DFT results

| formula | system | functional | remark | result |
|---|---|---|---|---|
| ZrO2(-111) (monoclinic, hydroxylated, 4.5 bridging OH/nm²) | band of the O-H stretch of weakly hydrogen-bonded OH bonded to two Zr (one mode per cell) at the reacting site after the step O-H* + HfCl4 → O-HfCl3* + HCl, 1.3 nm² per periodic cell | r²SCAN+rVV10 | the product may have lower forms | ⟨d⟩ of the stretching bonds 0.967 Å; Cartesian spring constant between the bonded atoms along the internuclear axis 45.8 eV/Å²; HB length (H...Cl) 2.23 Å |
| the gas-phase reaction Al(N(CH3)2)(CH3)2 → AlH(CH3)2 + CH3NCH2 | - | PBE0-D3(BJ) | - | absolute value of the TS imaginary frequency 403 cm^-1; d(C–H) at the transition state for the bond being cleaved 1.886 Å; d(Al–N) at the transition state for the bond being cleaved 2.021 Å; d(Al–H) at the transition state for the incipient bond 1.696 Å |
| gas-phase reaction PH2F → PH2 + F | - | CCSD(T)//PBE0-D3(BJ) | - | DH_298 (bond dissociation enthalpy) 457.3 kJ mol⁻¹ |
| c-boron nitride | C(i) diffusion, path: the lowest for long-range travel, charge 0 | DFT (PBEsol) | a rival form or path lies close; not checked against measurements | migration volume (positive if pressure raises the barrier) -0.2 Å^3; rate of change of the diffusion barrier with equibiaxial tensile strain in the (001) plane, lowest value over orientations -108 meV/%; biaxial strain sensitivity of the activation energy for migration, (001) plane, tension positive, signed maximum over orientations 182 meV/%; minimum strain derivative of the migration barrier over orientations, uniaxial stress along [110] (tensile strain positive) -159 meV/%; highest change in migration barrier per unit tensile strain over all orientations, uniaxial stress along [110] 112 meV/% |
| the reaction RuH2(PF3)4(g) + 3/2 [Al(CH3)2Cl]2(g) + 1/2 H2(g) → RuAl(s) + 2 Al(CH3)3(g) + 4 PF3(g) + 3 HCl(g) | - | CCSD(T) with measured sublimation enthalpies and rev-vdW-DF2's formation energy of the solid | - | enthalpy change of the reaction at 298 K 6.69 eV |
| bare p(2x2) Si(100) slab with buckled Si–Si dimers | gain peak (mostly the rock of CH3 bonded to C; the lower in wavenumber of 2 such) in the infrared difference spectrum (after less before, reacting groups only, field normal to the surface, 20 cm-1 line width) of the step Hf(NEtMe)4 → Hf(NEtMe)3* + NEtMe*, 1.2 nm² per periodic cell | r²SCAN+rVV10 | not checked against measurements; this method's intensities are noisy on Si and Ge, and weak ones by twofold or more; the product may have lower forms | per-cell gain in infrared absorption intensity, given as that of one equally tall line 10 km/mol |
| CCHCHC* dissociation to CCHCC* + H* at the (110) surface of molybdenum | - | r²SCAN+rVV10//rev-vdW-DF2 | the same calculation in rev-vdW-DF2 missed its lab check | reaction barrier measured from the adsorbed reactant 1.00 eV |
| Si (Fd-3m) with C on 3.12% of the Si sites (1.5×10²¹ cm⁻³) | periodic array of neutral dopants, at the undoped r2SCAN lattice, no spin-orbit coupling | LAK on r²SCAN geometries | the same calculation in HSE06 missed its lab check | calculated doping-induced band gap change between the host-like band edges 0.010 eV |
| interstitial N2 molecule in a-InGaO with In:Ga = 2:1 | for EF at the CB minimum and a reservoir of N2 gas, at the edge of a void where it settles at charge 0 as undissociated N2, one N having zero metal coordination and its partner attached to In at 2.48 Å | r2SCAN meta-GGA | a learned potential made the glass; not checked against measurements; without dispersion; one site in one model | formation energy in charge state 0 2.33 eV |
| H-terminated Si(110) except at the reaction site | reaction GeH4(g) → GeH3* + H* (dissociative adsorption) at two bonded surface atoms (bare Ge and bare Ge), in-plane supercell area 1.25 nm² | HSE06-D3(BJ)//r²SCAN+rVV10 | r2SCAN+rVV10 missed its lab check on barriers | energy barrier measured from the adsorbed state 0.81 eV; TS energy vs. separated reactants 0.35 eV; energy barrier of the reverse step 2.34 eV; overall energy barrier (largest rise from any state to a later one) 0.81 eV |
| OH-terminated amorphous SiO2 (4.1 OH nm⁻²) | reaction O-H* + RuO4 → O-RuO3(OH)* at a full inhibitor layer of butyl(dimethylamino)dimethylsilane (bound by SiMe2(nBu)(NMe2) + H* → SiC6H15* + C2H7N; 2.1 per nm²), 1.45 nm² supercell, gas pressure 10 Pa | transition-state theory on rev-vdW-DF2//r²SCAN+rVV10 | not checked against measurements; one patch of a glass that a learned potential made; the product can fall back, so it assumes a further step that takes 1 s; the slab has a lower form; with estimated vibrations | log10(r_net / s⁻¹) per site at 150 °C, competing reactions neglected -23.6; log10(r_net / s⁻¹) per site at 250 °C, competing reactions neglected -21.4; log10(r_net / s⁻¹) per site at 350 °C, competing reactions neglected -19.9 |
| ZrO2:(Lu,Ta) in the polar Pca2₁ phase, on 12.5% and 12.5% of cation sites respectively | cell and ions relaxed to zero stress, single Zr24Lu4Ta4O64 SQS cell, single-domain state, 1 along the long axis, 3 along P measured from the fluorite phase | HSE06 hybrid DFT | not checked against measurements | second-order elastic constant C44 86 GPa; second-order elastic constant C55 76 GPa; second-order elastic constant C66 117 GPa |
| fluorinated (111) facet of bixbyite Y2O3 carrying 9.3 F per square nanometre | etch step *YF3 + HCl(g) → *YF3-Cl + H (on 1 O) (HCl splitting its H-Cl bond), 1.94 nm² slab cell | r²SCAN+rVV10 | the surface has many forms, and lower ones may exist | d_Y-Cl (new bond, product) 2.56 Å |
| interstitial C in the subsurface of Si-terminated IrSi(011) | axes b < a < c, 1.3 C atoms/nm², most stable site up to 2.15 Å deep | rev-vdW-DF2 | a whole plane shifted sideways, so it may depend on the slab's size | largest atomic displacement in the host lattice 0.40 Å; E_strain(host) 1.06 eV |
| Ag at the [1-10]-tilt Σ11 (332) symmetric grain boundary in fcc Cu | solute in place of Cu, solute density per area 3.34 nm⁻² | r²SCAN + Landauer transport | this method missed its lab check on pure metals' clean boundaries; may not be converged | added area-specific resistance vs. the undoped boundary 0.014 fΩ m²; areal resistance 0.196 fΩ m²; 1 − T̄ (T̄ = mean electron transmission probability) 18.0 %; Landauer conductance per unit area 0.9200 ×10¹⁵ S/m² |
| CH3NH* → CH2NH* + H* on the Sc/Si-terminated ScSi(010) surface (lattice constants c < a < b) | - | harmonic transition-state theory on RPBE//rev-vdW-DF2 | - | log10 of the forward rate constant in s⁻¹ at 200 °C -0.7; log10 of the forward rate constant in s⁻¹ at 300 °C 1.6; log10 of the forward rate constant in s⁻¹ at 400 °C 3.3; log10 of the site-normalized backward rate constant in s⁻¹ at unit coverages, 300 °C 6.5 |
| gas-phase reaction MoOCl4 + Si(CH3)(OSiH3)3 → MoO(CH3)Cl3 + SiCl(OSiH3)3 | second reactant: a molecular model of a methyl; surface modeled: a low-k organosilicate | ωB97M-V//ωB97X-D3(BJ) | not checked against measurements | activation enthalpy ΔH‡ at 298 K for the singlet pathway from isolated reactants 155.9 kJ mol⁻¹ |
| low-density amorphous InGaZnO4 (5.24 g/cm³) | Ga atom (with a share of the trapped electrons; neighbours O at 1.91, 1.93 and 1.94 Å; nearest metal Zn at 2.57 Å; 1.86 Å from the defect) at an O vacancy (charge 0; the missing O was bonded to 1 In, 2 Ga and 1 Zn; nearest metals Zn at 1.7 Å, Ga at 1.8 Å, Ga at 1.9 Å, In at 2.5 Å and Zn at 3.7 Å) | r2SCAN meta-GGA | not checked against measurements; a learned potential made the glass; with the core hole its sign may differ | initial-state contribution to the Ga 1s binding energy shift from the average over Ga atoms in the defect-free film 0.14 eV; initial-state ΔBE(Ga 1s) vs. the same atom without the defect 0.23 eV |
| gaseous In(OH)2⁺ | singlet, cation of: dihydroxoindium | ωB97X-D3(BJ) | - | Hirshfeld atomic charge of In 1.20 e; partial charge per OH ligand by Hirshfeld partitioning -0.10 e |
| bare GaN(10-10) | C atom (in CH3O; bonded to 3 H and O) of reacted MeOH (split into CH3O (on Ga) and H (on N)), coverage 1.01 per nm² | r²SCAN on r²SCAN+rVV10 geometries | other products may be lower | atoms-in-molecules (AIM) charge on C in the ground state 0.55 e; Bader charge on C in the core-hole state, including the charge of the hole -0.57 e; number of electrons gained by the adsorbate on core-hole formation from Bader analysis, which overestimates the charge transfer 0.16 |
| CH3CH(CH3)NCHCHNH adsorbed on Ni/Si-terminated NiSi(111) | - | optB88-vdW//rev-vdW-DF2 | the same calculation in rev-vdW-DF2 missed its lab check on binding energies; the surface itself rearranges | harmonic Gibbs free energy of adsorption at 10 Pa and 200 °C -1.96 eV; harmonic Gibbs free energy of adsorption at 10 Pa and 300 °C -1.63 eV; harmonic Gibbs free energy of adsorption at 10 Pa and 400 °C -1.30 eV |
| gaseous CO(OH)2 | name: carbonic acid | ωB97X-D3(BJ) | - | shortest bond distance r(C–O) 1.202 Å; length of the longest C–O bond 1.336 Å; O-H bond distance 0.966 Å |
| the gas-phase dissociative electron attachment e⁻ + CoF(CO)3 → CoF(CO)2⁻ + CO | - | PBE0-D3(BJ)//ωB97X-D3(BJ) | not checked against measurements; a ground state's spin is unsure | 0 K thermochemical limit for the reaction -0.69 eV |
| clean Ta(110) | ordered monolayer of the carboxylic acid C19H38O2 (R-COOH → RCOO* + ½ H2, R = octadecyl), molecules packed at 4.35 per nm², 1 to a cell | rev-vdW-DF2 | a carboxylate has bent over, and binds through its carbon too | no. of gauche bonds in tails 0 per cell; average number of molecule–surface bonds 9 per molecule; average O(molecule)–Ta(surface) bond distance 2.32 Å; average C(molecule)–Ta(surface) bond distance 2.51 Å |
| β-Si3N4(0001) termination carrying 6.0 NH2 + 6.0 NH per nm² | N atom (in C6H18HfN3; bonded to 2 H and Hf; accepting an H bond from N) of the adsorbed product of the step N-Hf(NEtMe)3* + NH3 → N-Hf(NH2)(NEtMe)2* + HNEtMe (earlier: Hf(NEtMe)4 binds at N-H and loses NEtMe as HNEtMe), 0.67 nm⁻² coverage | r²SCAN ΔSCF on r²SCAN+rVV10 geometries | not checked against measurements; the product may have lower forms | ΔBE(N 1s) vs. gas-phase NH3 (reference N bonded to 3 H) -4.29 eV; N 1s initial-state shift vs. N bound to 3 H in NH3(g) -1.63 eV; core-hole screening part of the N 1s CLS relative to N coordinated to 3 H in an isolated NH3 molecule -2.66 eV |
| gas-phase dissociative ionization e⁻ + SnH3(NHtBu) → SnH2(NHtBu)⁺ + H + 2 e⁻ | - | r²SCAN-D4//ωB97X-D3(BJ) | not checked against measurements | 0 K thermochemical limit for the reaction 9.51 eV |
| Al2O3 on In3GaZn2O8 (both amorphous) | added F atom (bonded to 3 In at 2.20 to 2.27 Å; 6.8 Å into the amorphous In3GaZn2O8 from the interface) at an O vacancy with added 2 F (charge 0; 6.6 Å into the amorphous In3GaZn2O8 from the interface) in a stack | r²SCAN ΔSCF on HSE06 geometries | atoms' shifts narrowly missed their lab check; one small model of the interface; includes a wider rearrangement of the stack | XPS binding energy of F 1s from the valence-band edge of amorphous In3GaZn2O8, with single-line calibration to experiment 683.23 eV |
| aqueous reaction H3PO4 + Si(OSiH3)3(OP(O)(OH)2) → Si(OSiH3)2(OP(O)(OH)2)2 + SiH3(OH) | 1 mol dm⁻³ in pure water, undissociated forms, no explicit solvent | PBE0-D3(BJ)/SMD//B3LYP-D4 | checked against only a few measurements | ΔG_rxn at 25 °C -6.3 kJ mol⁻¹ |
| m-hafnium oxide | P(O), O site, CN = 3 (Hf), d_avg = 2.08 Å, M = 0 μB (q = +5), 1 μB (q = +4), metastable at q = +4 | HISS | it has rearranged away from the named sites; one charge is never the lowest (negative U); an unsure charge correction; the host also self-traps holes; such barriers missed their lab check, and real ones can be far lower | Eb,p (classical, CC diagram, q = +4 before capture) 0.20 eV; hole capture barrier from Marcus theory (initial charge state +4) 0.32 eV |
| H abstraction from adsorbed SiH3OC(CF3)(CHC(CF3)(O)), giving SiH2OC(CF3)(CHC(CF3)(O))* + H*, on Rh(211) | - | rev-vdW-DF2 | this method missed its lab check; a much lower path may exist; it probably has a faster way to split; no saddle was found on the path; further bonds break past the saddle | ΔE_max of the proposed path vs. adsorbed reactant 2.03 eV; barrier along the proposed path, relative to the gas-phase reactant -0.38 eV |
| Ti-doped polar orthorhombic Hf0.5Zr0.5O2 (Pca2₁) with Ti on 6.25% of cation sites | (001) film with εxx = εyy = 0% in the film plane, one Hf15Zr15Ti2O64 SQS supercell, all polar units switched together via the tetragonal phase | HSE06 on r²SCAN+rVV10 geometries | - | calculated band gap Eg (at the transition state) 4.92 eV |
| oxidative addition MoBr4(g) + Si2H6(g) → Mo(SiH3)2Br4(g) | - | ωB97X-D3(BJ) | - | ΔSr(T = 298 K, P = 1 bar) -182.5 J/(mol K); ΔZPVE from reactants to products 13.3 kJ mol⁻¹ |